C15H9N3O2 (P-1); r²SCAN+rVV10; electrons per atom (filled shells, N 2p): 3.4; band centre from the valence band top (filled shells, N 2p): -5.11 eV
CaPdGa3 (I4mm); DFT (r2SCAN); reflectance (450 nm): 52 %; reflectance (550 nm): 70 %; reflectance (633 nm): 73 %; reflectance (650 nm): 73 %
Pd2CuAl (I4/mmm); DFT (r2SCAN); nearest neighbours (Pd–Al): 2.62 Å; nearest neighbours (Pd–Cu): 2.62 Å
Cs4MnSbCl12 (P4/mmm); r²SCAN+U+rVV10; sizes of spin moments (with spin-orbit coupling, Mn): 3.77 μB
La2CuGa10 (I4/mmm); DFT (r2SCAN); resistivity times mean free path along worst axis: 87.9 ×10⁻¹⁶ Ω m²
FrLi5(BO3)2 (C2/c); hybrid DFT (HSE06); theoretical band gap: 4.8 eV
CaRhIn2 (Cmcm); DFT (r2SCAN); width of hyperbolic range: 0.00 eV; mean interband ε2 from 800 to 2500 nm: 29
Ni2CoV3(PO4)6 (P1); r²SCAN+U; gap slope with pressure: 0.4 meV/GPa; theoretical gap slope with log volume: -0.06 eV; log moment slope with log volume: 0.15; hydrostatic bulk modulus: 144 GPa